{"compound": "C_2O≡Si• near the interface of SiO2 on 3C-SiC(001)", "system": "0.8 Å into the 3C-SiC from interface 1", "method": "HSE06", "remark": "one site in one model; this method failed its lab check", "transition level above valence band of 3C-SiC (+1/0) [eV]": 1.74}